Calculated properties

When CsClO3 (space group R3m) is calculated with r2SCAN, the net magnetic moment μ is 0.0 μB per atom.

When NdIrSi3 (space group I4mm, tetragonal) is calculated with r2SCAN (remark: 4f moments left out), the net magnetic moment μ is 0.0 μB per atom.

When nitronium nitrate (N2O5) (space group P63/mmc, hexagonal) is calculated with r2SCAN+rVV10, the net magnetic moment μ is 0.0 μB per atom.

We ran r2SCAN+rVV10 on ZnIn2Se4 (space group Fd-3m, cubic) and found that its net magnetic moment μ is 0.0 μB per atom.

We ran r2SCAN on ThBeB (space group P-6m2) and found that its net magnetic moment μ is 0.2 μB per atom.

When Sr2Pt2I (space group P63/mmc, hexagonal) is calculated with r2SCAN+rVV10 (remark: the magnetic order is undecided), the net magnetic moment μ is 0.1 μB per atom.

We ran r2SCAN on Li2Pd (space group I4/mmm) and found that its net magnetic moment μ is 0.0 μB per atom.

We ran PBEsol on CrB-type ThCo and found that its net magnetic moment μ is 0.0 μB per atom.

We ran r2SCAN on SrCuGe (space group P63/mmc, hexagonal) and found that its net magnetic moment μ is 0.0 μB per atom.

We ran PBE on NaGa2 (space group P6/mmm, hexagonal) and found that its net magnetic moment μ is 0.0 μB per atom.

We ran r2SCAN on AgPbScS3 (space group Imm2) and found that its net magnetic moment μ is 0.0 μB per atom.

When ScHfI6 (space group R3) is calculated with r2SCAN+rVV10 (remark: the magnetic order is undecided), the net magnetic moment μ is 0.1 μB per atom.

We ran r2SCAN on ScTiC2 (space group R-3m, rhombohedral) and found that its net magnetic moment μ is 0.0 μB per atom.

We ran r2SCAN on Zr2ReAl (space group F-43m, cubic) and found that its net magnetic moment μ is 0.0 μB per atom.

When ZrTaTe6 (space group P21/m, monoclinic) is calculated with r2SCAN+rVV10, the net magnetic moment μ is 0.0 μB per atom.

We ran PBE on RaPdHg (space group P63/mmc, hexagonal) and found that its net magnetic moment μ is 0.0 μB per atom.

We ran r2SCAN on Na2Al2O(BO3)2 (space group P-31c, trigonal) and found that its net magnetic moment μ is 0.0 μB per atom.

We ran r2SCAN+rVV10 on LiLaTi2O6 (space group R3, rhombohedral) and found that its net magnetic moment μ is 0.0 μB per atom.

We ran r2SCAN+rVV10 on Y2O2Se (space group P-3m1, trigonal) and found that its net magnetic moment μ is 0.0 μB per atom.

When hexagonal Li2O2 (space group P63/mmc) is calculated with optB86b-vdW, the net magnetic moment μ is 0.0 μB per atom.

We ran r2SCAN+rVV10 on Pt2In3 (space group P-3m1) and found that its net magnetic moment μ is 0.0 μB per atom.

We ran r2SCAN+D4 on Ag2HgGeSe4 (space group Pmn21) and found that its net magnetic moment μ is 0.0 μB per atom.

We ran r2SCAN on Sr2CdWO6 (space group P21/c, monoclinic) and found that its net magnetic moment μ is 0.0 μB per atom.

When Cs2SrSb2O7 (space group C2/c, monoclinic) is calculated with r2SCAN, the net magnetic moment μ is 0.0 μB per atom.